{"compound": "Co2(TeO3)F2", "space_group": "Pnma", "method": "HSE06", "remark": "without scattering by spins", "lattice thermal conductivity along a at 300 K by the Boltzmann equation in HSE06 [W/(m K)]": 2.80, "lattice thermal conductivity along b at 300 K by the Boltzmann equation in HSE06 [W/(m K)]": 4.64, "lattice thermal conductivity along c at 300 K by the Boltzmann equation in HSE06 [W/(m K)]": 2.57, "mean lattice thermal conductivity with one isotope of each element at 300 K by the Boltzmann equation in HSE06 [W/(m K)]": 3.36, "lattice thermal conductivity in its best direction at 300 K by the Boltzmann equation in HSE06 [W/(m K)]": 4.64}